First-principles data

When Sb substituting for Sn in HfSn3S7Se (R3m) (1 in 12) is calculated with r²SCAN+D3(BJ), the calculated max. energy gap near EF is 0.479 eV and the calculated gap between the highest occupied and lowest unoccupied levels is 0.000 eV. We ran DD-RSH-CAM on the point defect N(O) (site 3 of 4) in Rb₄CuSi₂O₇ (No. 2) (on 1 of 14 sublattice sites) and found that its calculated max. energy gap near EF is 5.270 eV, its calculated gap between the highest occupied and lowest unoccupied levels is 5.270 eV, its total magnetization of the cell is 3 Bohr magnetons and its maximum atom-resolved spin moment is 0.838 Bohr magnetons.